bare W(110) versus bare amorphous HfO2, initial uptake of tetrakis(dimethylamido)hafnium with no inhibitor, precursor at 10 Pa / transition-state theory on r2SCAN+rVV10 (no better than guessing on published processes) (remark: this method missed its lab check on sticking probabilities; first steps on ideal surfaces, not a film's selectivity; one patch of a glass that a learned potential made; this approach missed its lab check on selectivity; uptake on W(110) may be too high; uptake on bare HfO2 may be too high) / log10 of the uptake rate on W(110) over that on bare HfO2 (150 °C) 0.0 / log10 of the uptake rate on W(110) over that on bare HfO2 (250 °C) 0.0 / log10 of the uptake rate on W(110) over that on bare HfO2 (350 °C) 0.0